{"formula": "Ni2AuCuSn4", "sg": "P-3m1", "case": "(10-10) surface, 7.0 Å film", "xc": "r2SCAN+rVV10", "remark": "doubtful: it includes the strain energy of another functional's geometry", "surface energy σ [J m⁻²]": 1.2}
{"formula": "Pd₂AuSn₄", "sg": "R3̄m", "case": "(101̄1)-oriented surface, 3.7-Å-thick slab", "xc": "HSE06", "calculated band gap Eg [eV]": 0.0}
{"formula": "ScTe2", "sg": "Immm", "case": "(100) surface, 11.7 Å film", "xc": "HSE06", "calculated band gap Eg [eV]": 0.0}
{"formula": "Pd₂Ni", "sg": "I4/mmm", "xc": "optB88-vdW", "electronic DOS in a window of about ±0.2 eV centered on the Fermi energy [states/eV per atom]": 1.465, "average Fermi velocity [10⁵ m/s]": 2.835, "spin polarization P close to the Fermi level [%]": -74.86, "maximum site-projected spin moment [μB]": 0.893}
{"formula": "Hf₃Rh₂CuGaAl₂", "sg": "Amm2", "xc": "BEEF-vdW", "remark": "doubtful: it includes the strain energy of another functional's geometry", "ΔHf [eV per atom]": -0.7}
{"formula": "SrMoF₆", "sg": "Fm3̄m", "xc": "PBEsol", "bulk modulus K [GPa]": 52}
{"formula": "CoCuSn₄", "sg": "R3̄m", "xc": "r2SCAN", "electronic DOS in a window of about ±0.2 eV centered on the Fermi energy [states/eV per atom]": 0.386}
{"formula": "MnAu₃", "sg": "Fmmm", "case": "neutral manganese antisite on the gold site (MnAu) (site 3 of 3), periodic cell with 32 atoms", "xc": "HSE06", "electronic DOS in a window of about ±0.4 eV centered on the Fermi energy [states/eV per atom]": 0.234, "spin polarization P close to the Fermi level [%]": -10.55, "total spin moment per cell [μB]": 4.411, "maximum site-projected spin moment [μB]": 4.580}
{"formula": "Sc₄Au₃In", "sg": "R3̄m", "xc": "HSE06", "remark": "doubtful: it includes the strain energy of another functional's geometry", "ΔHf [eV per atom]": -0.8}
{"formula": "Mo₃S₂Se₃Te", "sg": "Cm", "xc": "HISS", "remark": "doubtful", "CBM effective mass [mₑ]": 0.56}
{"formula": "Pd3Cu3Sn2", "sg": "Pmmm", "xc": "PBEsol", "electronic DOS in a window of about ±0.4 eV centered on the Fermi energy [states/eV per atom]": 0.415}
{"formula": "AlSiP", "sg": "P3m1", "case": "substitutional gallium impurity at the aluminum site (GaAl) (next to 3 P and 1 Si), site fraction 1/18", "xc": "PET-OMat-S (machine-learned potential)", "ΔE_sub [eV]": 0.3}
{"formula": "MoW₃Rh₈", "sg": "Cm", "xc": "r2SCAN", "electronic DOS in a window of about ±0.4 eV centered on the Fermi energy [states/eV per atom]": 0.698, "ΔH_mix relative to MoRh₂ (Cmcm) and WRh₂ (Cmcm) [meV/atom]": -0.141}
{"formula": "Ag8SbP2", "sg": "C2/m", "xc": "LDA", "electronic DOS in a window of about ±0.4 eV centered on the Fermi energy [states/eV per atom]": 0.248}
{"formula": "V3Ru2Fe2", "case": "(0001) film, about 12 Å thick (on the ordered crystal's own axes), with Cu for the outermost Fe", "xc": "r2SCAN", "remark": "doubtful: the cells may be in different spin or electronic states, so their differences needn't come from the stated change", "vacuum work function [eV]": 4.4}
{"formula": "W₂Co", "sg": "I4/mcm", "xc": "r2SCAN-L", "calculated band gap Eg [eV]": 0.0}
{"formula": "RaSrCdSb₂", "sg": "Cmc2₁", "case": "substitutional arsenic impurity at the antimony site (AsSb) (8-fold site), site fraction 1/12", "xc": "DD-r2SCANH+SOC", "calculated max. energy gap near EF [eV]": 1.033, "calculated HOMO-LUMO energy gap ΔEHL [eV]": 1.033}
{"formula": "La₆SbBi₅", "sg": "C2/m", "case": "(010)-oriented surface, 13.9-Å-thick slab", "xc": "r2SCAN+D4", "vacuum work function [eV]": 3.5}
{"formula": "TiMnFeAl", "sg": "F-43m", "xc": "GAM", "remark": "doubtful", "total magnetic moment per atom [μB per atom]": 1.0}
{"formula": "Cd₂Zn₆S₅Se₃", "sg": "P3m1", "case": "neutral vacant sulfur site (VS) (site 5 of 5), 48-atom supercell, elemental reference states", "xc": "r2SCAN+SOC", "remark": "doubtful: it includes the strain energy of another functional's geometry", "energy of formation [eV]": 4.0}
{"formula": "MgZn₂O₃", "sg": "Cc", "case": "(010)-oriented surface, 14.5-Å-thick slab", "xc": "PBEsol", "CBM depth below vacuum [eV]": 4.0}
{"formula": "Sr2IrPt3Al4", "sg": "P-4m2", "case": "neutral Ir interstitial, 30-atom cell, from the pure elements", "xc": "r2SCAN", "remark": "doubtful: a label or description may not fit the structure that was computed", "energy of formation [eV]": 1.9}
{"formula": "HgZn₂S₃", "sg": "Pmm2", "case": "neutral vacant sulfur site (VS) (site 3 of 4), 48-atom supercell, elemental reference states", "xc": "r2SCAN+SOC", "energy of formation [eV]": 2.0}
{"formula": "Hf₅Rh₄Cu", "sg": "P4/mmm", "xc": "r2SCAN", "a-axis length [Å]": 3.284, "unit-cell parameter c [Å]": 15.86, "density ρ [g/cc]": 13.27, "mean nearest-neighbour distance [Å]": 2.802, "shortest interatomic distance [Å]": 2.797}